Calculations on LuScGaAlO6 [No. 146] with GGA-PBEsol (remark: doubtful: it includes the strain energy of another functional's geometry) yield an energy of mixing from Lu2GaAlO6 and Sc2GaAlO6 in the R3 structure of 1.687 meV/atom.
Calculations on LuSc3Ga2Al2O12 [No. 146] with SevenNet-0 (machine-learned potential) (remark: doubtful: the cell and its end members may not have kept one structure) yield an energy of mixing from Lu2GaAlO6 and Sc2GaAlO6 in the R3 structure of 2.173 meV/atom.